Simulation summary

| crystal | space group | theory | average DOS within approximately ±0.4 eV of the Fermi level [states/eV per atom] |
|---|---|---|---|
| intermetallic Sc₂Sn₃Bi | I4₁/amd | OFR2 | 0.475 |